Computed values

diffusion of the interstitial C along the coincidence interface of Al-terminated θ-CuAl2(001) with Ta-terminated WC-type TaN(0001), commensurate 3:15 interface supercell, rotated 15°, TaN strained 0.1%/-3.7% by r2SCAN (remark: this method missed its lab check; an idealized interface; some host atoms leave their sites in the lowest form) → segregation energy from the same defect in bulk CuAl2 (negative if bound) -0.50 eV
diffusion of the pair of substitutional Sn and a vacancy on Cu sites along the (112)[1-10] symmetric tilt grain boundary in θ-CuAl2 by PBEsol (remark: not checked against measurements; the defect's lowest form includes an antisite, and might come apart) → segregation energy from the same defect in bulk CuAl2 (negative if bound) -0.72 eV
diffusion of the pair of substitutional S and a vacancy on Cu sites along the coincidence interface of Al-terminated θ-CuAl2(001) with TiN(001), commensurate 1:4 interface supercell, rotated 0°, TiN strained 0.3%/0.3% by RPBE (remark: the same calculation in r2SCAN missed its lab check; an idealized interface; the defect's lowest form includes an antisite, and might come apart) → segregation energy from the same defect in bulk CuAl2 (negative if bound) -0.20 eV